DFT results

| Compound | Symmetry | Case | Method | Result |
|---|---|---|---|---|
| SrMgRh4 | F-43m | neutral Sr vacancy, 24-atom cell | mBEEF | density of electronic states g(E) within roughly 0.4 eV on either side of the Fermi level 0.984 states/eV per atom |
| Ir3Ni | Pmmm | neutral Ni vacancy, 32-atom cell | DFT-PBEsol | density of electronic states g(E) within roughly 0.4 eV on either side of the Fermi level 1.127 states/eV per atom |
| Te6Zr5 | P-3m1 | Zr-site Sc (site 4 of 4), 1 in 15 | DFT-r2SCAN | density of electronic states g(E) within roughly 0.4 eV on either side of the Fermi level 0.572 states/eV per atom |
| Bi2InPd7Te2 | I4/mmm | - | DFT (LDA) | density of electronic states g(E) within roughly 0.4 eV on either side of the Fermi level 0.416 states/eV per atom |
| AuPdZr2 | P4/mmm | Au-site Hg, 1 in 8 | DFT-r2SCAN | density of electronic states g(E) within roughly 0.4 eV on either side of the Fermi level 0.961 states/eV per atom |
| L21 Co2GaMn | - | Mn-site W, 1 in 8 | BEEF-vdW | density of electronic states g(E) within roughly 0.4 eV on either side of the Fermi level 0.619 states/eV per atom; spin polarization near the Fermi level 48.90 %; net spin magnetic moment per cell 31.59 μB; largest atomic spin magnetic moment 2.933 μB |
| Ag6AsBiO8 | R3 | - | DFT-r2SCAN | density of electronic states g(E) within roughly 0.4 eV on either side of the Fermi level 0.413 states/eV per atom; shear modulus (VRH average) 8.34 GPa; Hill Young's modulus EH 24.13 GPa; Poisson's ratio νH in the Hill approximation 0.446; polycrystalline longitudinal elastic wave velocity vl 3.334 km s⁻¹; S-wave velocity of the polycrystalline material 1.043 km s⁻¹ |
| NiSbSn | R-3m | Sn-site In, 25% In | DFT-HSE06 | density of electronic states g(E) within roughly 0.4 eV on either side of the Fermi level 0.368 states/eV per atom |